Formula & Space group & Case & Functional & Remark & Result \\
\hline
the reaction BCl* + H* → HCl* + B* on Mo(321) & - & - & rev-vdW-DF2 & this method missed its lab check; only an estimate, as no saddle converged & activation barrier from the separately adsorbed reactants 2.96 eV \\
hexagonal Hf & P6$_{3}$/mmc & N bound to a monovacancy, N adjacent to 5 Hf, relative to the vacancy-free host and N$_{2}$ gas & RPBE on rescaled r2SCAN geometries & not checked against measurements; a site further from the vacancy may bind it more & solution energy (without zero-point energy) -0.75 eV; solution energy (with zero-point energy from r2SCAN) -0.73 eV \\
amorphous Si3N4 with 4.3 NH2 and 4.3 NH per nm² & - & reaction N-H* + Ru(EtCp)2 → N-Ru(EtCp)* + EtCpH (Ru(EtCp)2 = bis(ethylcyclopentadienyl)ruthenium) at a full inhibitor layer of butyltrihydroxysilane (bound by Si(nBu)(OH)3 + NH2* → SiC4H11O3* + NH3; 3.4 per nm²), 1.16 nm² cell & ωB97M-V//r2SCAN+rVV10 & not checked against measurements; from a constrained structure, not a true saddle; its edge-sharing tetrahedra may be unusually reactive; one patch of a glass that a learned potential made; the slab has a lower form & transition-state energy (relative to the separated reactants) 5.67 eV; activation barrier (from the adsorbed state) 6.79 eV; shift of the transition-state energy by the inhibitor (inhibited less uninhibited surface, each at its best site) 3.68 eV \\
HNEtMe adsorbed on hydroxylated monoclinic HfO2(-111), with 2.3 terminal OH and 2.3 bridging OH per nm² & - & intact molecule, surface coverage 0.76 nm^-2 & RPBE-D3//r2SCAN+rVV10 & not checked against measurements & adsorption energy (negative if bound) -1.34 eV \\
gas-phase reaction V(NiPr2)4 → V(NHiPr)(NiPr2)3 + propene & - & - & transition-state theory on ωB97M-V//PBE0-D3(BJ) & not checked against measurements & log10 of the high-pressure rate constant in s⁻¹ (200 °C) -20.1; log10 of the high-pressure rate constant in s⁻¹ (300 °C) -14.3; log10 of the high-pressure rate constant in s⁻¹ (400 °C) -10.2 \\
gaseous TaClBr2⁻ & - & anion of: dibromochlorotantalum & ωB97M-V//ωB97X-D3(BJ) & - & ground-state spin multiplicity 4 \\
reactant complex of the gas-phase reaction MoCp2 + Si(NH2)4 → MoH(NHSi(NH2)3)Cp2 & - & triplet; second reactant: a molecular model of an amino group; surface modeled: silicon nitride & ωB97M-V//ωB97X-D3(BJ) & not checked against measurements & enthalpy at 298 K relative to the separated reactants -22.3 kJ/mol \\
cubic RhAl & Pm$\bar{3}$m & freestanding [100]-oriented nanowire, 1.46 nm in diameter,, periodic Al$_{19}$Rh$_{19}$ cell of 38 atoms, current parallel to the wire, at 300 K & r2SCAN & not checked against measurements & ballistic conductance (Fermi level shifted by -0.2 eV) 13.4 G₀; ballistic conductance (Fermi level shifted by -0.1 eV) 11.2 G₀; ballistic conductance (Fermi level shifted by +0.1 eV) 10.3 G₀; ballistic conductance (Fermi level shifted by +0.2 eV) 10.1 G₀ \\
MoF$_{4}$ on Mo/N-terminated β-Mo$_{2}$N(001) & - & - & detailed balance with unit sticking on rev-vdW-DF2 & this method missed its lab check on binding energies & log10 of the desorption rate constant in s⁻¹ (200 °C) -36.0; log10 of the desorption rate constant in s⁻¹ (300 °C) -26.3; log10 of the desorption rate constant in s⁻¹ (400 °C) -19.4 \\
reaction of NH$_{2}$O⁻ with GeH(GeH$_{3}$)$_{2}$-H (a germanium cluster model) in water that breaks the Ge–H bond & - & extra explicit H2O: 3, etchant: 1 mol/L, pathway: direct, no adduct & B3LYP-D4/C-PCM & this method missed its lab check; ωB97M-V's barriers for Ge and SiGe are far above those from measured etch rates & Gibbs energy rise at 25 °C (between the two points that set ωB97M-V's barrier) 131.6 kJ/mol \\
freestanding ($\bar{1}$11)-oriented monoclinic ZrO$_{2}$ (P21/c) thin film with a thickness of 5 cation layers & - & each face losing 2 O per 44 Å² and gaining 2 F for every O lost & r2SCAN+rVV10 & the same calculation in HSE06 missed its lab check; the k-mesh can miss a band edge & ionisation energy (from the bulk band edge, face with the higher vacuum level) 9.03 eV; ionisation energy (from the bulk band edge, face with the lower vacuum level) 8.24 eV \\
clean TiN(100) surface & - & reaction Mo(C6H6)2 → C12H11Mo* + H* (by C-H scission, on the surface's metal atoms), A = 1.16 nm² per cell & optB88-vdW//r2SCAN+rVV10 & not checked against measurements; a structure isn't fully relaxed & reaction energy (from the separated reactants to the adsorbed products, with the surface annealed) -2.53 eV \\